Computed values

Within r²SCAN+rVV10, an O atom (bonded to 2 O) of intact adsorbed O3 on bare, unpassivated (110) In$_{0.5}$Ga$_{0.5}$As (coverage 0.69 per nm²) (remark: the alloy is an ordered stand-in; at best metastable, as a reacted form is lower) is found to have a shortest bond length O-O of 1.43 Å, a longest bond length O-O of 1.44 Å and a height above the adsorbate-free surface's top heavy atom of 0.5 Å.
Within r²SCAN on r²SCAN+rVV10 geometries, a C atom (in C2H6AlO; bonded to 3 H and O) of the adsorbed product of the step O-AlMe2* + N2O → O-AlMe(OMe)* + N2 (earlier: AlMe3 monomer binds at O-H and loses Me as CH4) on α-cristobalite SiO2(101) with 4.9 single silanols per nm² (coverage 0.61 per nm²) (remark: the product may have lower forms) is found to have a Bader charge of C (ground state) of 0.62 e, a Bader charge of C (with the core hole, counting its charge) of -0.54 e and an adsorbate's gain of Bader electrons with the core hole (which overstates the charge transfer) of 0.08.
the H interstitial near the interface between HfO$_2$/SiO$_2$ and Si$_{0.75}$Ge$_{0.25}$(001) strained to Si (1.4 Å into the amorphous SiO2 from interface 4, the lower (001) face of Si0.75Ge0.25 against SiO2, bonded to 1 Si at charge +1, bonded to 1 Si at charge -1, Fermi level at the VBM of Si0.75Ge0.25, against H2 molecules) was studied in HISS (remark: one site in one model; its rebonding leaves an atom further out short of a bond; not checked against measurements), where its formation energy (charge +1) equals 0.88 eV, its formation energy (charge 0) equals 1.13 eV and its formation energy (charge -1) equals 2.10 eV.
The Y–Y complex ($\mathrm{Y_{Al}}$–$\mathrm{Y_{Al}}$) in alpha-Al$_2$O$_3$ (charge +2, spin 1, about C1 symmetry, nucleus: O with 3 Al at 1.89 to 2.01 Å and 1 Y at 2.52 Å, 7.33 Å from the atom with the most spin) was studied in PBEsol on HSE06 geometries, where its isotropic ¹⁷O hyperfine coupling a equals -12.5 MHz, its axial ¹⁷O hyperfine coupling b (A∥ = a + 2b) equals -34.9 MHz, its quadrupole coupling eQVzz/h of ¹⁷O equals -6.42 MHz and its net spin on the atom (in its Voronoi cell) equals 0.445 electrons.
Within r²SCAN+rVV10//rev-vdW-DF2, the reaction Al(N(CH3)2)2(MeCp)* → Al(N(CH3)2)2* + (MeCp)* on Al-terminated D023-ZrAl3(110) (remark: this method puts whole depositions too far uphill) is found to have a reaction energy (each species adsorbed separately) of -0.23 eV.
Within PBEsol on HSE06 geometries, an N dangling bond (backed by two Ga and one Al) with O in place of the N (charge 0; 1.2 Å into the Al0.25Ga0.75N from the interface at the N face (000-1) of Al0.25Ga0.75N; nearest its centre are O at 0.0 Å, Al at 1.8 Å and Ga at 1.9 Å) in a stack of Al2O3 on Al0.25Ga0.75N(0001) (remark: atoms' shifts narrowly missed their lab check; one small model of the interface; the glass has partly ordered) is found to have an initial-state Al 2p binding-energy shift caused by the defect (one atom 1.8 Å from the defect's centre) of 0.18 eV, an initial-state Ga 2p binding-energy shift caused by the defect (mean over 2 atoms 1.9 Å from the defect's centre) of 0.12 eV, an initial-state N 1s binding-energy shift caused by the defect (one atom 2.9 Å from the defect's centre) of -0.05 eV, an initial-state Al 2p binding-energy shift caused by the defect (one atom 2.9 Å from the defect's centre) of 0.02 eV, an initial-state N 1s binding-energy shift caused by the defect (mean over 2 atoms 3.0 Å from the defect's centre) of 0.00 eV and an initial-state N 1s binding-energy shift caused by the defect (mean over 2 atoms 3.1 Å from the defect's centre) of 0.06 eV.
silicon atom replacing selenium in a free-standing 1T-HfSe$_2$ monolayer was studied in r²SCAN+rVV10 with spin–orbit coupling (remark: depends on the cell's size; such values missed their lab check), where its transition level above valence band (0/-1) equals 0.48 eV, its transition level below conduction band (0/-1) equals 0.31 eV and its transition level relative to the vacuum level (0/-1) equals -5.24 eV.
The P–vacancy complex ($\mathrm{P_{Si}}$–$\mathrm{V_{O}}$) in hafnon (HfSiO$_4$) (charge +1, atom: P with 3 O at 1.60 to 1.61 Å, part of the defect) was studied in PBEsol ΔSCF on r²SCAN geometries (remark: such values missed their lab check, which had only other elements), where its core-level P 2p binding-energy shift (relative to P on Si's site at charge +1) equals -1.71 eV.
An O atom (bonded to 2 In and 1 Ga; 3.01 Å from the defect) at interstitial H (charge -1; as H on metal; nearest metals Ga at 1.5 Å, In at 2.0 Å, In at 2.8 Å, Ga at 3.1 Å and In at 3.5 Å) in amorphous In-Ga oxide (In:Ga = 1:1) was studied in r2SCAN meta-GGA (remark: not checked against measurements; a learned potential made the glass; usually not the lowest form at this charge; without the cell's charged background, about 0.2 eV higher per unit of positive charge; with the core hole its sign may differ), where its initial-state O 1s binding-energy shift (relative to its element's mean in the defect-free film) equals -0.24 eV and its initial-state O 1s binding-energy shift (relative to the same atom without the defect) equals 0.01 eV.
The reaction Ge-O + HBr → Ge-Br + H-O of one molecule with one Ge-O bond in glassy GeO$_2$ (at one 1.75 Å bond picked for a low transition state, with the attacked Ge bonded to 4 O, and the leaving O to 2 Ge at an angle of 127° to the bond, in the product) was studied in r²SCAN+rVV10 (remark: a learned potential made the glass), where its Bader charge of the attacked Ge equals 2.25 e, its Bader charge of the leaving O equals -1.26 e, its Bader charge of the molecule's Br equals -0.37 e and its Bader charge of the transferred H equals 0.66 e.
Within harmonic transition-state theory on rev-vdW-DF2, the reaction Ru(cyclo[C(C(CH3)2)CHCHC(CH3)CHCH])(chd)* → Ru(chd)* + cyclo[C(C(CH3)2)CHCHC(CH3)CHCH]* on Ru(10-11) (chd: 1,3-cyclohexadiene) (remark: this method missed its lab check on barriers; an adsorbate's ring lies on the surface, and has nearly left its metal; the saddle has no imaginary mode on a rigid slab; the barrier may be too low, as DFT didn't follow the whole path) is found to have a log10 of the forward rate constant in s⁻¹ (200 °C) of 6.2, a log10 of the forward rate constant in s⁻¹ (300 °C) of 7.3 and a log10 of the backward rate constant in s⁻¹ (300 °C, per site at unit coverages) of 3.3.
gaseous ReO(NH2) (name: amidooxorhenium) was studied in G0W0@ωB97X-D3(BJ)//ωB97X-D3(BJ) (remark: not checked against measurements), where its binding energy of occupied level 13 (counted from the highest, with levels of like energy grouped) equals 27.2 eV and its binding energy of occupied level 14 (counted from the highest, with levels of like energy grouped) equals 28.6 eV.
Within RPBE, a single W adatom at a close-packed step of Ta(110) (remark: the same calculation in r2SCAN+rVV10 missed its lab check on metal adatoms) is found to have an adsorption energy at the step's foot, from the free atom (negative if bound) of -6.955 eV.
Within PBEsol on r²SCAN geometries, an additional W atom in organosilicate glass (SiCOH) containing one CH3 group for every three Si (charge +1, Fermi level at mid-gap, mean over cells' lowest sites) (remark: not checked against measurements; the glass is a bond-switching model) is found to have a solution energy (against bulk W) of 6.28 eV and a solution energy (against a free W atom) of -2.87 eV.
Within rev-vdW-DF2, the band of the scissor of SiH2 bonded to two Ge (2 modes per cell) at the reacting site before the step H* + H* → H2(g) (with both atoms from the first of two neighbouring top atoms that aren't dimerised (SiH-H and SiH-H); each site atom also has an outer H) on H-covered Ge(001)-2×1, with its top layer of Si (2.6 nm² cell) (remark: not checked against measurements) is found to have an infrared intensity (per cell, field normal to the surface) of 29 km/mol.
a single Bi adatom at an A step (with a square microfacet) of Pd(111) was studied in transition-state theory on r²SCAN+rVV10 with PBEsol's prefactor (remark: this method missed its lab check on barriers; the slab's magnetism may be an artefact), where its rate per path of hopping on the terrace (25 °C) equals 2.3e+10 s⁻¹ and its rate per path of hopping on the terrace (100 °C) equals 5.3e+10 s⁻¹.
Within ωB97M-V//r²SCAN+rVV10, the reaction O-H* + TaCl5 → O-TaCl4* + HCl (first ligand exchange) on amorphous HfO2 with 6.7 OH per nm² (1.19 nm² cell) (remark: r2SCAN+rVV10 missed its lab check on barriers; a higher saddle may lie on the way; one patch of a glass that a learned potential made; the saddle covers only a later part of the step; the saddle covers only part of the step; the saddle may be that of another motion) is found to have a reverse barrier (largest rise from a minimum to a saddle) of 1.04 eV.
Within r2SCAN meta-GGA, an extra F atom in amorphous Ru80P20 (mean over cells, most stable site half filled in equilibrium with ideal F2 gas) (remark: not checked against measurements; a most stable site has a host atom moved to another place, and a lower one may have been missed; a learned potential made the glass) is found to have a log10 of the gas pressure in bar (25 °C) of -20.6, a log10 of the gas pressure in bar (100 °C) of -14.8 and a log10 of the gas pressure in bar (400 °C) of -4.6.
Within GGA-PBEsol, random substitution of copper by tantalum in Cu (Fm$\bar{3}$m) (12.0 per 100 lattice sites) is found to have a root-mean-square displacement of the atoms from their lattice sites of 0.10 Å and a largest principal strain against the perfect crystal at equal volume (in any cell, uncertain by up to 2 points) of 0.5 %.
The etch step (*NH)2(*O)Si(OH) + H2O(g) → (*NH)(*O)Si(OH)2 + *NH2 (H2O breaking the Si-N back bond, with a neighbouring group of the surface as the proton's relay) on amorphous Si$_2$N$_2$O with NH$_2$, OH and NH surface densities of 1.7, 3.4 and 3.4 nm⁻², respectively (at the Si that starts bonded to O at 1.62, O at 1.66, N at 1.70 and N at 1.73 Å, whose 1.73 Å bond breaks, 1.18 nm² cell) was studied in r²SCAN+rVV10 (remark: not checked against measurements; its edge-sharing tetrahedra may be unusually reactive; one patch of a glass that a learned potential made; one site of one small amorphous model; the surface is metastable, as it has a lower form), where its reaction energy (from the separated reactants to the product) equals -0.88 eV.
An In atom (bonded to 6 O; 3.77 Å from the defect) at an O vacancy with one H 2.1 Å away (charge -1; as H on metal; the missing O was bonded to 3 In; the metals nearest to the vacant site are In at 1.6 Å, In at 1.8 Å, In at 2.1 Å, In at 3.6 Å and In at 3.8 Å) in non-crystalline In$_2$O$_3$ was studied in HSE06 on r²SCAN geometries (remark: such values missed their lab check, which had only other elements; a learned potential made the glass; it may ionize in a larger cell; metals trap two of the electrons, and in HSE06 such forms are almost never as stable as charge +1), where its quadrupole coupling C_Q of ¹¹⁵In equals 154 MHz.
Within RPBE//rev-vdW-DF2, CH$_2$CHCH$_2$* → CH$_2$CHCH* + H* on Al/Rh-terminated RhAl(110) with 5.9 preadsorbed AlCl per nm² (1.01 nm² cell) (remark: an adsorbed state may be short-lived; a lower path, on which other bonds change too, may exist; only an estimate, as no saddle converged) is found to have an activation barrier from the adsorbed reactant of 1.46 eV and a reverse activation barrier from the separately adsorbed products of 0.17 eV.
Within r2SCAN meta-GGA, C-substituted AlP (F-43m, P-site dopant fraction 6.25%, dopant concentration 1.5×10²¹ cm⁻³) (periodic array of neutral dopants, at the undoped r2SCAN lattice, no spin-orbit coupling) (remark: the same calculation in HSE06 missed its lab check) is found to have a calculated change in the band gap (undoped host with as many holes in jellium) of 0.053 eV, an optical effective mass (undoped host with as many holes in jellium) of 0.672 m_e and a unscreened plasma energy (undoped host with as many holes in jellium) of 1.77 eV.
magnesium at a Σ13 (431)[$\bar{1}$11] symmetrical tilt grain boundary in body-centered cubic molybdenum (substituting for Mo, 3.95 solute atoms per nm²) was studied in r²SCAN + Landauer transport (remark: this method missed its lab check on pure metals' clean boundaries; may not be converged), where its specific resistance added to the clean boundary's equals 0.186 fΩ m², its specific resistance equals 0.996 fΩ m², its mean electron reflection probability equals 54.1 % and its Landauer conductance per area equals 0.5429 ×10¹⁵ S/m².